Computed values

Compound, Space group, Method, Result
HfNiSi, F-43m, DFT (PBE), lowest zone-centre optic mode frequency (negative when imaginary) 238.3 cm-1
TaWNbRu, No. 216, DFT (PBEsol), lowest zone-centre optic mode frequency (negative when imaginary) 148.6 cm-1; λe-ph 0.422; mean free path le of conduction electrons at 300 K 13.63 nm